Calculated properties

[vdW-DF-C09] Ga2PSb [Pmn21]: atomic volume = 24.7 A^3/atom
[B3PW91] trigonal Hg3Mg6SeS5Te3 [#157] (remark: doubtful: it includes the strain energy of another functional's geometry): energy of mixing ΔE_mix (reference states: HgMg2Se2Te and HgMg2S2Te, both in space group P3m1) = -1.585 meV atom⁻¹
[PBEsol] Mn4AgAu3Cu4Al4 [P-43m]: maximum site-projected spin moment = 3.523 μ_B, MCA energy (positive for easy-axis anisotropy) = 0.000 meV atom⁻¹, magnetocrystalline anisotropy constant K (K > 0 for an easy axis) = 0.000 MJ/m³, M_orb for the most magnetic atomic species = 0.007 μ_B, energy of mixing ΔE_mix (reference states: MnAuCuAl and MnAgCuAl, both in space group F-43m) = 1.282 meV atom⁻¹
[optPBE-vdW] rhombohedral LuHCl [#166], two-dimensional crystal, 1-layer-thick film (remark: doubtful): work function Φ = 3.35 eV
[HSE06] marcasite iron(II) disulfide: calculated E_gap = 2.57 eV
[BEEF-vdW] cubic BaIrP [#198], Sb(P), 1 in every 16 substituted: D(E) averaged from about 0.4 eV below to about 0.4 eV above EF = 0.320 states/eV per atom
[DD-r2SCANH] La2Si2O7 [P1]: calculated max. energy gap near EF = 7.650 eV, calculated ε(lowest unoccupied) − ε(highest occupied) = 7.650 eV
[PBEsol] trigonal ordered Hg0.5Zn0.5Se0.25Te0.75 [#156], (11-20) slab, 8.7 Å thick: surface formation energy = 0.19 J/m²
[optB88-vdW] tetragonal V5MoFe2 [#139], Co(Fe), doped with 25% cobalt: D(E) averaged from about 0.4 eV below to about 0.4 eV above EF = 0.995 states/eV per atom, DOS spin polarization near EF = 5.03 %, total spin moment per cell = 0.750 μ_B, maximum site-projected spin moment = 0.612 μ_B
[HSE06] tetragonal MoIr2 [#141], (001) slab, 11.5 Å thick: calculated E_gap = 0.00 eV
[PBEsol] tetragonal HgP2 [#96]: hole effective mass (harmonic mean over directions) = 0.453 m_e, G_VRH = 32.66 GPa, Hill Young's modulus EH = 84.21 GPa, single-crystal elastic constant C11 = 94.52 GPa, single-crystal elastic constant C12 = 47.85 GPa
[r²SCAN] alpha-silver gallium oxide, Fe(Ga), 1 in every 13 substituted: total spin moment per cell = 5 μ_B, maximum site-projected spin moment = 4.058 μ_B
[r2SCAN+rVV10] AlB2-type hafnium diboride, Ni(Hf), 1 in every 8 substituted: D(E) averaged from about 0.4 eV below to about 0.4 eV above EF = 0.187 states/eV per atom
[PBEsol] rhombohedral YCuF6 [#148], neutral Y(Cu), 32-atom supercell: total spin moment per cell = 6 μ_B, maximum site-projected spin moment = 1.156 μ_B
[r²SCAN] monoclinic cobalt phosphoselenide [#14]: E_f = -0.48 eV per atom
[r²SCAN] rhombohedral Mg3Al2Se6 [#146]: unit cell dimension a = 7.148 Å, lattice constant c = 19.69 Å
[HSE06] TiMo11 [Cmmm], (010) surface, 13.2 Å film: D(E) averaged from about 0.2 eV below to about 0.2 eV above EF = 0.530 states/eV per atom
[LDA] CuSn2 [Fm-3m], (111) surface, 11.1 Å film: work function Φ = 4.36 eV
[r²SCAN] orthorhombic BaCu2InSe2S2 [#42]: crystallographic density Dx = 5.229 g/cm^3, mean nearest-neighbour distance = 2.553 Å, unit cell dimension a = 9.453 Å, unit-cell parameter b = 9.528 Å, lattice constant c = 8.480 Å, average distance between S and its 3 nearest neighbours = 2.464 Å
[HSE06] rhombohedral Pb2TaRuO6 [#148], (11-20) slab, 11.3 Å thick: CBM depth below vacuum = 4.02 eV
[PBE0] trigonal ordered Cd0.25Zn0.75S0.5Te0.5 [#156], Se(Te) (site 1 of 2), 1 in every 8 substituted: calculated max. energy gap near EF = 2.019 eV, calculated ε(lowest unoccupied) − ε(highest occupied) = 2.019 eV
[HSE06+D3] monoclinic InRhBr6 [#5], two-dimensional crystal, N = 2 layers: CBM depth below vacuum = 4.35 eV
[TM] RuO3 [P6322]: calculated E_gap = 0.00 eV
[r²SCAN] triclinic Sr3CuSn3 [#2]: D(E) averaged from about 0.4 eV below to about 0.4 eV above EF = 0.314 states/eV per atom
[PBEsol] monoclinic Mo2AsS2 [#11], (010) slab, 9.5 Å thick: work function Φ = 4.63 eV
[optPBE-vdW] monoclinic Ni4AgCu4Sn3 [#8], Ga(Sn) (next to 2 Ag, 6 Cu and 4 Ni), 1 in every 9 substituted: D(E) averaged from about 0.4 eV below to about 0.4 eV above EF = 0.524 states/eV per atom
[HSE06] trigonal Y3PdAg2 [#164], Cd(Pd), 1 in every 6 substituted: D(E) averaged from about 0.4 eV below to about 0.4 eV above EF = 0.555 states/eV per atom
[PBEsol] tetragonal CaMgSi2P4 [#82], (100) slab, 15.8 Å thick: CBM depth below vacuum = 4.55 eV
[HSE06] RuSn4 [Ccce], (110) surface, 10.9 Å film (remark: doubtful: it includes the strain energy of another functional's geometry): surface formation energy = 0.81 J/m²
[r2SCAN+D3(BJ)] monoclinic TiGeTe6 [#12], two-dimensional crystal, 1-layer-thick film: VBM depth below vacuum = 4.91 eV
[PBEsol] tetragonal ScZrRuAg [#99], neutral Sc(Zr), 32-atom supercell: D(E) averaged from about 0.4 eV below to about 0.4 eV above EF = 0.767 states/eV per atom
[r²SCAN] tetragonal Ca2ZnSn [#123]: D(E) averaged from about 0.4 eV below to about 0.4 eV above EF = 0.390 states/eV per atom